rhombohedral CoNiAl2 in R3m | EAM (force field) (remark: doubtful: it relaxed to a cell whose proportions differ from the given one's by over 8%) | volume per atom 13.7 Å3/atom
rhombohedral GeBiTe2 in R-3m, P2/m-type order, 50% pairs of dissimilar atoms | PBE | volume per atom 30.5 Å3/atom
rhombohedral NbTaCSi in R3m, P = 2.5 GPa | PBEsol | DOS within ~0.2 eV of EF 0.663 states/eV per atom | average vF 5.115 10⁵ m/s
TiNbCo4Al2 in P-4m2 | PBE | lattice parameter a 3.564 Å | c-axis lattice parameter 8.109 Å | D_calc 6.939 g/cm^3 | average nearest-neighbour interatomic distance 2.521 Å | minimum distance from Co to its nearest neighbors 2.520 Å | distance from Co to its farthest first-shell neighbor 2.733 Å
CuAu-ordered In0.5Ga0.5Sb in P-4m2 | PBE | volume per atom 33.3 Å3/atom
trigonal Hf2TiN3 in P-3m1, -4.5% biaxial (0001) strain at constant perpendicular cell length | vdW-DF-cx | DOS within ~0.2 eV of EF 0.290 states/eV per atom
Ni4Cd3Ge3 in P2/m, at 5 GPa | PBEsol | lattice parameter a 5.044 Å | b 3.991 Å | c-axis lattice parameter 7.338 Å | D_calc 8.881 g/cm^3 | average nearest-neighbour interatomic distance 2.410 Å | minimum distance from Cd to its nearest neighbors 2.540 Å
ReFe3N in Pm-3m | MACE-MPA-0 (machine-learned potential) | formation energy per atom 0.11 eV/atom
In3GaAs4 in R3m, +0.8% biaxial strain in the (0001) plane | r²SCAN | lowest zone-centre optic mode frequency (negative when imaginary) 37.95 cm^-1
monoclinic SnPtS4 in P2/m, +1% biaxial (100) strain at constant perpendicular cell length | PET-OMat-S+D3(BJ) (machine-learned potential) | lowest zone-centre optic mode frequency (negative when imaginary) 100.4 cm^-1
rhombohedral Zr3NbC4 in R-3m, -1% isotropic strain within the (0001) plane | PBEsol | DOS within ~0.2 eV of EF 0.268 states/eV per atom | strain energy 4.309 meV per atom | average in-plane stress (tensile positive) -5.518 GPa
orthorhombic Cd3TeS2 in Cmc2_1, uniaxial [100] strain of +3.6%, laterally clamped | r²SCAN | uniaxial stress (+ tensile, − compressive) 2.560 GPa
hexagonal SrIn2 in P6/mmm | r²SCAN | second-order elastic constant C33 18.92 GPa | second-order elastic constant C44 26.42 GPa | Poisson's ratio (Hill) 0.231 | polycrystalline P-wave velocity 3.017 km/s | aggregate shear-wave velocity VS 1.784 km/s | ΘD (elastic) 187.2 K
monoclinic ordered Ga0.5Al1.5O3 in Pm | PBE | electron band mass 0.33 m0
HfTaNi2 in P4/mmm | SevenNet-l3i5 (machine-learned potential) | formation energy per atom -0.31 eV/atom
WMo2ReS8, two-dimensional crystal, biaxially strained in plane by +1.2% | PBE | DOS within ~0.2 eV of EF 0.338 states/eV per atom | strain energy 3.079 meV per atom | average in-plane stress σ2D (+ tensile, − compressive) 1.476 N/m
hexagonal Pb2CuS3 in P-6 | PET-OMat-S (machine-learned potential) | volume per atom 29.1 Å3/atom
monoclinic VRhGe in P2_1/m | PBE | highest spin magnetic moment among all atomic sites 1.430 μ_B
rhombohedral Bi2SSeTe in R3m, R3m-type order, 100% pairs of dissimilar atoms | PBE+D3(BJ) | lattice parameter a 4.171 Å | c-axis lattice parameter 28.64 Å | D_calc 7.578 g/cm^3 | average nearest-neighbour interatomic distance 2.947 Å
monoclinic CdMnS2 in Cm | PBEsol | lowest zone-centre optic mode frequency (negative when imaginary) 45.34 cm^-1
IrPt7 in Cmmm, -0.5% biaxial strain in the (001) plane | PBEsol | DOS within ~0.2 eV of EF 1.639 states/eV per atom | strain energy 0.744 meV per atom | average in-plane stress (tensile positive) -1.632 GPa
WSeO6 in P4mm | LDA | D_calc 5.968 g/cm^3 | average nearest-neighbour interatomic distance 1.725 Å | lattice parameter a 5.073 Å | c-axis lattice parameter 3.879 Å | mean bond length between the Se site and its 5 nearest neighbours 1.724 Å
monoclinic ordered Mg0.75Zn0.25O in P2/m | LDA (remark: doubtful: it includes the strain energy of another functional's geometry) | formation energy per atom -2.52 eV/atom
rhombohedral Ta3MoVC5 in R3m | LDA (VWN) | DOS within ~0.2 eV of EF 0.451 states/eV per atom